Simulation summary

HfWTi2O8 in Imm2, -1.6% strain applied along the [010] axis; PBEsol; cell volume per atom: 11.0 A^3/atom